First-principles data

[DFT-r2SCAN] Cs2AuRhCl6 (Fm-3m): mass density = 4.944 g/cm³, avg. NN distance rNN = 2.666 Å, a = 10.15 Å, average distance from the Au site to its 6 nearest neighbors = 2.675 Å
[DFT-HSE06] orthorhombic Na2 P1 Rb1 (Pmmn): mass density = 2.251 g/cm³, avg. NN distance rNN = 3.095 Å, a = 4.957 Å, length of lattice vector b = 6.685 Å, unit cell dimension c = 7.230 Å, average distance from the Rb site to its 16 nearest neighbors = 3.937 Å